DFT results

Q: What does HSE06 give for ZnBeGe2N4 [#82]?
A: The largest principal value of the lattice thermal conductivity tensor at 300 K (HSE06, phonon BTE) is 59.18 W/m·K.

Task: estimate the r2SCAN0 result for CsPrP4O12 [#14].
Answer: ΔHf -2.73 eV atom⁻¹

Q: What does r²SCAN give for LaIrGa6 intermetallic [#123]?
A: The RMS Fermi velocity vF,rms is 7.21 10⁵ m/s, the plasma frequency along the a axis is 5.22 eV, the plasma frequency ωp along b is 5.22 eV and the plasma energy along the c direction is 4.20 eV.

Task: estimate the r²SCAN result for the (101) ordered Sr0.5Ca0.5TiO3 surface [#63].
Answer: specific surface energy 1.09 J/m²

Q: What does r²SCAN give for V4AlSiC2 [#187]?
A: The net spin moment is 0.00 μ_B/atom.

In experiments on LaAlO3 (R-3c), the static permittivity is 23 (rhombohedral perovskite, 298 K).
Task: estimate the r2SCANh result for rhombohedral LaAlO3 [#167].
Answer: εs 25.9

Task: estimate the HSE06 result for cesium lead oxide (Cs2PbO3) [#63].
Answer: calculated VBM–CBM gap 2.88 eV

Task: estimate the linear response in r2SCAN result for Cu6Zn2Ge [P-1].
Answer: λep (r2SCAN) 0.32

Task: estimate the HSE06 with independent particles result for ordered CuIn0.5Al0.5SeS [#1].
Answer: electronic contribution to the relative permittivity from HSE06 bands at the independent-particle level 6.33 and HSE06 absorption coefficient at 248 nm 46.60 per μm

Task: estimate the BSE on r2SCAN result for AgAlSeS [I212121].
Answer: linear dichroism in S K-edge XAS 0.09 Mb and BSE core-exciton binding energy of the first S K-edge peak -1.0 eV

Task: estimate the r²SCAN result for gadolinium aluminum oxide (Gd3AlO) [#221].
Answer: maximum magnetic moment on an individual atom 7.02 μ_B, volume magnetization μ0M 0.00 T, absolute value of the spin polarization at EF 0.00 % and energy gain of the FM state over the most stable alternative spin configuration -19 meV per magnetic atom

Task: estimate the r²SCAN result for RaMnPF [P4/nmm].
Answer: modulus of rigidity 33 GPa and Young's modulus of elasticity 82 GPa